DFT results

Task: estimate the rev-vdW-DF2 result for SnC (Imm2).
Answer: formation energy per atom 1.0 eV per atom

Task: estimate the rVV10 result for Sn3 Te8 Zr1 (P-3m1, #164).
Answer: theoretical energy band gap 0.0 eV

Q: What does DFT (LDA) give for Mo2 Re1 S8 V1 (Pmm2, #25) (+2.4% biaxial strain in the (010) plane, other dimensions held)?
A: The theoretical energy band gap is 0.0 eV.

Task: estimate the DFT-PBE result for In3 La1 (Pm-3m, #221) (remark: doubtful).
Answer: mean Fermi speed 5.896 10⁵ m/s

Q: What does DFT (LDA) give for AuBiH4 (Cmmm) (at 3 GPa)?
A: The average volume per atom is 12 Å³ per atom.

Q: What does PW91 give for O9 Pb3 Ti2 Zr1 (P4mm, #99) (+1% uniaxial strain along [001], other dimensions held)?
A: The electron effective mass is 0.79 mₑ.

Q: What does optB88-vdW give for Cd6 S1 Se2 Te3 (P3m1, #156)?
A: The average volume per atom is 33 Å³ per atom.

Task: estimate the DFT (LDA) result for PtAu (Pm-3m) (remark: doubtful: it includes the strain energy of another functional's geometry).
Answer: relative energy vs. the Pm polymorph 64.07 meV/atom